Simulation summary

| formula | space group | system | functional | remark | orbital MR (B ⊥ I, Bλ = 100 T nm, three-axis average) [%] | orbital MR (B ⊥ I, Bλ = 1000 T nm, three-axis average) [%] | longitudinal orbital MR (three-axis average, field × mean free path = 100 T nm) [%] | longitudinal orbital MR (three-axis average, field × mean free path = 1000 T nm) [%] |
|---|---|---|---|---|---|---|---|---|
| L10 TiGa | P4/mmm | at the r2SCAN equilibrium geometry | HSE06 + Boltzmann transport with a constant mean free path | not checked against measurements | 0.45 | 17 | 0.26 | 8.3 |
| γ-Nb4N3 | I4/mmm | r2SCAN structure | r2SCAN+SOC + Boltzmann transport with a constant mean free path | not checked against measurements | 0.75 | 25 | 0.19 | 4.9 |
| Ba5Ga5Sn | P-6m2 | at the r2SCAN equilibrium geometry | r2SCAN + Boltzmann transport with a constant mean free path | not checked against measurements | 1.5 | 42 | 0.56 | 9.8 |
| Os2B3 | P63/mmc | at the r2SCAN equilibrium geometry | r2SCAN + Boltzmann transport with a constant mean free path | not checked against measurements | 0.41 | 17 | 0.13 | 3.6 |
| YIr2Si2 | I4/mmm | at the r2SCAN equilibrium geometry | r2SCAN+SOC + Boltzmann transport with a constant mean free path | not checked against measurements | 0.45 | 17 | 0.28 | 11 |
| Pb2P3O10 | Cm | r2SCAN-relaxed structure, c < a < b | HSE06 + Boltzmann transport with a constant mean free path | not checked against measurements | 1.1 | 28 | 0.64 | 17 |
| Y5Si3H | P63/mcm | r2SCAN structure | r2SCAN + Boltzmann transport with a constant mean free path | not checked against measurements; a lower, magnetic state may exist | 2.4 | 67 | 0.63 | 15 |
| LaPtGe | I41md | at the r2SCAN equilibrium geometry | r2SCAN + Boltzmann transport with a constant mean free path | not checked against measurements | 1.4 | 42 | 0.39 | 10 |